Q: What does ωB97M-V//ωB97X-D3(BJ) give for gaseous La(vinyl)2 (name: divinyllanthanum) (remark: not checked against measurements)?
A: The adiabatic electron affinity Eea is 0.62 eV.

Task: estimate the CCSD(T)//ωB97X-D3(BJ) result for gaseous TeOF2 (name: difluorooxotellurium).
Answer: adiabatic electron affinity Eea 1.92 eV

Q: What does ωB97M-V//ωB97X-D3(BJ) give for gaseous TaI (name: tantalum monoiodide) (remark: not checked against measurements; includes a large, rough spin-orbit shift; a ground state's spin is unsure)?
A: The adiabatic electron affinity Eea is 1.93 eV.

Task: estimate the CCSD(T)//ωB97X-D3(BJ) result for gaseous CuI2 (name: copper diiodide) (remark: not checked against measurements).
Answer: adiabatic electron affinity Eea 4.29 eV

Q: What does ωB97M-V//ωB97X-D3(BJ) give for gaseous Ni(C2Me2)(CO)2 (name: (2-butyne)dicarbonylnickel) (remark: not checked against measurements; more diffuse functions might bind the anion more; the ion is at best metastable)?
A: The adiabatic electron affinity Eea is -0.09 eV and the anion vertical electron detachment energy (VEDE) is 0.06 eV.

Task: estimate the ωB97M-V//ωB97X-D3(BJ) result for gaseous ScCl2(NCMe) (name: (acetonitrile)dichloroscandium) (remark: not checked against measurements).
Answer: adiabatic electron affinity EA_ad (anion undergoes rearrangement) 3.47 eV

Task: estimate the B2GP-PLYP-D3(BJ)//ωB97X-D3(BJ) result for gaseous Y(MeCp)3 (name: tris(methylcyclopentadienyl)yttrium) (remark: not checked against measurements; more diffuse functions might bind the anion more).
Answer: adiabatic electron affinity Eea 0.25 eV and anion vertical electron detachment energy (VEDE) 0.24 eV

Task: estimate the r²SCAN-D4//ωB97X-D3(BJ) result for gaseous SnMe3(SiH3) (name: trimethyl(silyl)tin) (remark: not checked against measurements; the ion is at best metastable).
Answer: adiabatic electron affinity Eea -0.07 eV and anion vertical electron detachment energy (VEDE) 1.02 eV

Q: What does ωB97M-V//ωB97X-D3(BJ) give for gaseous SbBr(NH2) (name: amidobromoantimony) (remark: not checked against measurements)?
A: The adiabatic electron affinity Eea is 1.57 eV.

Task: estimate the ωB97M-V//ωB97X-D3(BJ) result for gaseous Hf(NH2)2 (name: diamidohafnium) (remark: not checked against measurements; the spin-orbit correction may lower a closed shell slightly too much; more diffuse functions might bind the anion more).
Answer: adiabatic electron affinity Eea 0.05 eV

Q: What does ωB97M-V//ωB97X-D3(BJ) give for gaseous Si(tBu)Cl3 (name: (tert-butyl)trichlorosilane)?
A: The adiabatic electron affinity Eea is 0.19 eV.

Q: What does ωB97M-V//ωB97X-D3(BJ) give for gaseous C7H7 (SMILES Cc1cc[c]cc1) (remark: not checked against measurements)?
A: The adiabatic electron affinity Eea is 1.09 eV.